formula; space group; system; method; volume that one added F atom takes up [Å³]; change of the cell's net moment with one F atom added [μB]
ordered Sn₀.₅Ge₀.₂₅Si₀.₂₅; I-42d; Fᵢ; r2SCAN meta-GGA; 3.6; 0.00
Fe₇Co; Im-3m; Fᵢ; r2SCAN meta-GGA; 13.9; 1.49